Compound	Symmetry	Method	Remark	Magnetic moment [μB per atom]	observed
tetragonal CrAu5	P4/mmm, No. 123	LDA	not the ground state	0.62	-
rhombohedral LaFeO3	R-3c, No. 167	mBEEF	-	0.99	LaFeO3 (orthorhombic perovskite, Pnma): saturation moment per atom = 0.0088 μB (single crystal, in a saturating field, weak ferromagnetic moment of canted antiferromagnet, bulk)